When Rb$_2$HSeI (P2$_1$/m) is calculated with TASK, the effective mass of electrons is 0.78 m_e.

When Pb$_3$ZnS$_3$Te (Pm) is calculated with r2SCAN, the effective mass of electrons is 0.59 m_e.

We ran LAK on NaCuAl$_2$O$_4$ (R$\bar{3}$m) ((1,1) superlattice) and found that its effective mass of electrons is 0.67 m_e.

We ran PBEsol on Ba$_2$CaB$_2$SeS$_5$ (Cm) and found that its effective mass of electrons is 0.86 m_e.